Compound  Space group  Case  Method  Remark  Result
trigonal In4GaAlN6  No. 156  neutral point defect V_N (site 4 of 6), 36-atom host supercell, chemical potentials taken from the elemental phases  WC  doubtful: it includes the strain energy of another functional's geometry  E_f 1.95 eV
rhombohedral MoS2  -  nanosheet, 1 ML  LDA (VWN)  -  m_h* (harmonic average over directions) 0.575 m0